r²SCAN run on BaCuTeF in P4/nmm finished: ρ = 6.27 g/cm³, energy above the lowest-energy combination of other phases = -19 meV atom⁻¹, cohesive energy (E_coh) = 4.41 eV/atom
r²SCAN run on Rb2NaInP2 in Ibam, No. 72 finished: ρ = 3.51 g/cm³, energy above the lowest-energy combination of other phases = -65 meV atom⁻¹, cohesive energy (E_coh) = 2.54 eV/atom
r²SCAN+U run on Li2V(PO4)F2 in P-1, No. 2 finished: ρ = 3.38 g/cm³, energy above the lowest-energy combination of other phases = 28 meV atom⁻¹
r²SCAN run on TiNi3Si2 in P6/mmm finished: ρ = 6.31 g/cm³, cohesive energy (E_coh) = 5.22 eV/atom, density of states at the Fermi level = 0.43 per eV per atom
r²SCAN run on Hf2Ti3Si3 in P6_3/mcm, No. 193 finished: ρ = 7.14 g/cm³, energy above the lowest-energy combination of other phases = 187 meV atom⁻¹, cohesive energy (E_coh) = 5.76 eV/atom, density of states at the Fermi level = 0.52 per eV per atom
r²SCAN+U run on CaWO4 (calcium tungsten oxide) in I4_1/a, No. 88 finished: ρ = 6.14 g/cm³, energy above the lowest-energy combination of other phases = -127 meV atom⁻¹; vs experiment: density 6.06 g/cm³ (scheelite, 298 K)
r²SCAN run on Fe2NiGa in F-43m, No. 216 finished: ρ = 8.52 g/cm³, energy above the lowest-energy combination of other phases = 28 meV atom⁻¹, cohesive energy (E_coh) = 4.39 eV/atom, density of states at the Fermi level = 0.41 per eV per atom
r²SCAN+U run on Na2Mn2As2O7(AsO4) in P1, No. 1 finished: ρ = 3.75 g/cm³, energy above the lowest-energy combination of other phases = 28 meV atom⁻¹
GGA-PBE run on BaZnOS (barium zinc oxysulfide) in Cmcm, No. 63 finished: ρ = 5.22 g/cm³, energy above the lowest-energy combination of other phases = -23 meV atom⁻¹, cohesive energy (E_coh) = 4.09 eV/atom
r²SCAN run on ψ-Au3In2 finished: ρ = 12.85 g/cm³, cohesive energy (E_coh) = 3.23 eV/atom, density of states at the Fermi level = 0.26 per eV per atom
r²SCAN+rVV10 run on CrSbTe in P213 finished: ρ = 6.85 g/cm³, energy above the lowest-energy combination of other phases = 30 meV atom⁻¹, cohesive energy (E_coh) = 3.28 eV/atom
r²SCAN+rVV10 run on RbTl3Br4 in Pm-3m, No. 221, treated as non-magnetic finished: ρ = 5.74 g/cm³, cohesive energy (E_coh) = 2.91 eV/atom
GGA-PBE run on CsCaPS4 in P21 finished: ρ = 2.74 g/cm³, energy above the lowest-energy combination of other phases = -37 meV atom⁻¹, cohesive energy (E_coh) = 3.79 eV/atom
r²SCAN run on K2AgAuO4 in Immm, No. 71 finished: ρ = 4.93 g/cm³, energy above the lowest-energy combination of other phases = 16 meV atom⁻¹, cohesive energy (E_coh) = 3.25 eV/atom
r²SCAN+rVV10 run on Y2SeCl2 in R-3m, No. 166 finished: ρ = 4.34 g/cm³, energy above the lowest-energy combination of other phases = 39 meV atom⁻¹, cohesive energy (E_coh) = 5.05 eV/atom, density of states at the Fermi level = 0.41 per eV per atom
r²SCAN run on SrAgGe in P-6m2, No. 187 finished: ρ = 5.96 g/cm³, energy above the lowest-energy combination of other phases = 7 meV atom⁻¹, cohesive energy (E_coh) = 3.32 eV/atom, density of states at the Fermi level = 0.40 per eV per atom
r²SCAN+rVV10 run on SnIr2S3 in P2_1, No. 4 finished: ρ = 9.79 g/cm³, energy above the lowest-energy combination of other phases = 117 meV atom⁻¹, cohesive energy (E_coh) = 5.07 eV/atom, density of states at the Fermi level = 0.20 per eV per atom
r²SCAN run on Sc2TcO5 in C2/m, No. 12 finished: ρ = 4.85 g/cm³, energy above the lowest-energy combination of other phases = 10 meV atom⁻¹, cohesive energy (E_coh) = 6.59 eV/atom
r²SCAN+U run on RbBeTiF7 in P3, No. 143 finished: ρ = 3.06 g/cm³, energy above the lowest-energy combination of other phases = 33 meV atom⁻¹
r²SCAN+U run on ScMoO3 in R32, No. 155 finished: ρ = 5.28 g/cm³, energy above the lowest-energy combination of other phases = 19 meV atom⁻¹
r²SCAN+U run on NiSbO3F in Cc, No. 9 finished: ρ = 6.09 g/cm³, energy above the lowest-energy combination of other phases = 61 meV atom⁻¹
r²SCAN run on Gd3Ni3IrGa2 in C2/m, No. 12 finished: ρ = 10.63 g/cm³, energy above the lowest-energy combination of other phases = 59 meV atom⁻¹, cohesive energy (E_coh) = 4.88 eV/atom, density of states at the Fermi level = 0.58 per eV per atom
r²SCAN run on Ho6IrAu2 in P-62m, No. 189 finished: ρ = 11.64 g/cm³, energy above the lowest-energy combination of other phases = 39 meV atom⁻¹, density of states at the Fermi level = 0.87 per eV per atom
r²SCAN run on SbBO3 in P2_1/c, No. 14, treated as non-magnetic finished: ρ = 4.16 g/cm³, cohesive energy (E_coh) = 5.38 eV/atom